DFT results

Ge1 Si1 (Cm), bismuth replacing germanium (Bi_Ge) (site 2 of 7), on 1 of 21 sublattice sites by DFT-LDA (remark: doubtful: it includes the strain energy of another functional's geometry) → substitution energy 1.59 eV
Fe4 Ni3 Pt1 (Cmmm), iridium replacing platinum (Ir_Pt), on 1 of 4 sublattice sites by MACE-MPA-0 (machine-learned potential) → substitution energy 0.42 eV
Ge3Si3N8 (Cc), Ga substituting for Ge (site 1 of 3), 1 in 6 by MACE-MPA-0 (machine-learned potential) → substitution energy 0.07 eV
Mo1 N2 W1 (P3m1), indium replacing molybdenum (In_Mo), on 1 of 9 sublattice sites by MACE-MPA-0 (machine-learned potential) → substitution energy 1.01 eV
WMoS3Se (P3m1), Sb substituting for Mo, 1 in 4 by rVV10 (remark: doubtful: it includes the strain energy of another functional's geometry) → substitution energy 5.26 eV
Mo1 S2 Se2 Ta1 (P3m1), arsenic replacing sulfur (As_S) (next to 3 Ta), on 1 of 8 sublattice sites by PBE+D3(BJ) → substitution energy 2.27 eV
Al2SeS (P-6m2), Pb substituting for Al (next to 1 Al and 3 S), 1 in 16 by PET-OMat-S (machine-learned potential) (remark: doubtful: it includes the strain energy of another functional's geometry) → substitution energy 1.64 eV
O8 Si1 Sn3 (Cmmm), chlorine replacing oxygen (Cl_O) (next to 1 Si and 2 Sn), on 1 of 16 sublattice sites by revPBE+D3(BJ) (remark: doubtful: it includes the strain energy of another functional's geometry) → substitution energy 3.79 eV
3C-AlN, cadmium replacing aluminum (Cd_Al), on 1 of 27 sublattice sites by PET-OMat-S (machine-learned potential) → substitution energy 5.45 eV
Si1 Sn1 (P3m1), phosphorus replacing tin (P_Sn) (next to 4 Sn), on 1 of 12 sublattice sites by DFT-LDA → substitution energy -0.10 eV
Ge2 Se1 Te1 (R3m), iodine replacing tellurium (I_Te) (site 2 of 2), on 1 of 8 sublattice sites by DFT (r2SCAN) (remark: doubtful: it includes the strain energy of another functional's geometry) → substitution energy 0.76 eV
quasi-skutterudite Ca3Rh4Sn13, lead replacing tin (Pb_Sn) (12-fold site), on 1 of 26 sublattice sites by TPSS (remark: doubtful: it includes the strain energy of another functional's geometry) → substitution energy 0.18 eV
Co3 Ga1 (P63/mmc), germanium replacing gallium (Ge_Ga), on 1 of 6 sublattice sites by MACE-MPA-0 (machine-learned potential) → substitution energy 0.05 eV
Hf2TiSnO8 (P2), As substituting for O (site 4 of 4), 1 in 32 by DFT (PBE) (remark: doubtful) → substitution energy 6.67 eV
B1 C2 N1 (Pmm2), sulfur replacing boron (S_B), on 1 of 8 sublattice sites by PET-OMat-S (machine-learned potential) → substitution energy 9.44 eV
3C-SiC (F-43m), boron replacing carbon (B_C), on 1 of 16 sublattice sites by DFT (PBEsol) (remark: doubtful) → substitution energy 2.14 eV
In1 N4 Sc2 Y1 (Pmmm), oxygen replacing nitrogen (O_N) (next to 2 In, 2 Sc and 2 Y), on 1 of 16 sublattice sites by DFT (PBE) (remark: doubtful: it includes the strain energy of another functional's geometry) → substitution energy -2.70 eV
Mg1 Nb1 O6 Ta1 (P-421m), molybdenum replacing niobium (Mo_Nb), on 1 of 4 sublattice sites by DFT (r2SCAN) → substitution energy 3.29 eV
In1 Sb1 (Cmcm), zinc replacing indium (Zn_In) (next to 6 Sb), on 1 of 12 sublattice sites by PET-OMat-S (machine-learned potential) → substitution energy 0.39 eV
TaNbO5 (Pm), Ru substituting for Ta, under +2.4% of biaxial strain in the (001) plane (on the ordered crystal's own axes), 1 in 4 by DFT (r2SCAN) (remark: doubtful) → substitution energy 8.09 eV
Al3 Cu1 Ni1 (P3m1), cadmium replacing aluminum (Cd_Al) (next to 6 Al, 2 Cu and 3 Ni), on 1 of 18 sublattice sites by revPBE (remark: doubtful: it includes the strain energy of another functional's geometry) → substitution energy 0.89 eV
C2 Si1 W1 (P3m1), nitrogen replacing carbon (N_C) (next to 4 Si), biaxially strained by -0.5% in the ordered crystal's own (0001) plane, 1 out of 16 by DFT (PBEsol) → substitution energy -1.67 eV
Hf3TiSe8 (P2/m), As substituting for Se (site 3 of 4), 1 in 16 by PBE+D3(BJ) → substitution energy 1.83 eV
Al1 Ga4 In3 P8 (Pm), ruthenium replacing gallium (Ru_Ga) (site 2 of 4), on 1 of 8 sublattice sites by SevenNet-0 (machine-learned potential) → substitution energy 0.55 eV